Calculated properties

[rev-vdW-DF2] InMnPCl (space group R3m), sheet, 2 layers thick: magnetic moment = 0.68 μB per atom
[rigid-ion Morse (force field)] SnGe2SiO8 (space group Pm): average volume per atom = 9.7 A^3/atom
[LDA] Mo2Pt3Au3 (space group P4mm), substitutional zinc impurity at the gold site (ZnAu) (next to 4 Au, 4 Mo and 4 Pt), x_Zn = 16.7%: electronic DOS in a window of about ±0.4 eV centered on the Fermi energy = 1.462 states/eV per atom
[BLYP] L12 ZrIr3 (space group Pm-3m), (111) surface, 13.8 Å film: work function Φ = 4.01 eV
[PBE] Nb2CAs MAX phase, substitutional boron impurity at the carbon site (BC), x_B = 25%: electronic DOS in a window of about ±0.4 eV centered on the Fermi energy = 0.316 states/eV per atom
[PBE] (11-20)-oriented InBNP surface (space group R3m), thickness t = 8.5 Å: ionization potential (IP) = 4.78 eV
[PBE] CdSiN2 (space group R3m): average volume per atom = 12.5 A^3/atom
[PBE] PbSiC2 (space group P3m1), neutral silicon-site vacancy (VSi) (site 1 of 2), relative to the pure elements, supercell of 32 atoms (remark: doubtful: it includes the strain energy of another functional's geometry): defect formation enthalpy ΔH_f = 6.03 eV
[r2SCAN] LaNbO4 (space group I41/a), (001) surface, 5.9 Å film: average nearest-neighbor distance = 1.944 Å, distance between the top and bottom atomic planes of the slab = 4.619 Å, minimum nearest-neighbour distance = 1.823 Å
[r2SCAN+rVV10] ScNbN2O (space group Cmmm) (remark: doubtful: it includes the strain energy of another functional's geometry): ΔH_f = -1.98 eV atom⁻¹
[r2SCAN] (100)-oriented CoNi6 surface (space group C2/m), thickness t = 5.0 Å: calculated band-gap energy = 0.00 eV
[SCAN] (110)-oriented RbNaClI surface (space group P4mm), thickness t = 12.9 Å: ionization potential (IP) = 6.01 eV
[LDA] (110)-oriented rutile-type SiO2 surface, thickness t = 14.8 Å: ionization potential (IP) = 8.21 eV [expt.: SiO2 (amorphous): ionisation energy = 9.4 eV]
[PBE+D3(BJ)] mohite (Cu2SnS3), (010) facet, thickness t = 5.7 Å (remark: doubtful: it includes the strain energy of another functional's geometry): γ_surf = 0.69 J m-2
[r2SCAN] Ni7Ag (space group Fm-3m), Co substituting for Ni (next to 2 Ag and 10 Ni), 14.3% Co: electronic DOS in a window of about ±0.4 eV centered on the Fermi energy = 1.058 states/eV per atom, spin polarization near the Fermi level = -74.61 %, net μ_spin per cell = 6.11 μB, maximum site-projected spin moment = 2.039 μB
[LDA] CdZnO2 (space group P3m1), (11-20) surface, 6.8 Å film: conduction band minimum below the vacuum level = 5.01 eV